Simulation summary

1. Cu-Ag-In compound Cu2AgIn3 [Cmmm, No. 65]: r²SCAN density 8.08 g/cm³, energy above competing phases 40 meV/atom, cohesive energy 3.00 eV/atom, states at Fermi level 0.33 per eV per atom
2. bismuth copper indium telluride (BiCu2InTe4) [C2/m, No. 12]: r2SCAN+rVV10 density 6.76 g/cm³, energy above competing phases 30 meV/atom, cohesive energy 3.17 eV/atom, states at Fermi level 0.08 per eV per atom
3. titanium ruthenium gallium germanide (Ti3RuGa2Ge3) [Amm2, No. 38]: r²SCAN density 7.04 g/cm³, energy above competing phases 202 meV/atom, cohesive energy 4.57 eV/atom, states at Fermi level 0.56 per eV per atom
4. Zr2GeN4 [Pmma, No. 51]: r²SCAN density 5.92 g/cm³, energy above competing phases 29 meV/atom, cohesive energy 6.15 eV/atom, states at Fermi level 0.09 per eV per atom